Calculated properties

SiTeSe (P2_1/c) | r²SCAN+D4 | atomic volume: 31.2 Å³/atom
RbV(HPO3)2 (Cmc21) | r²SCAN+U | atomic volume: 13.2 Å³/atom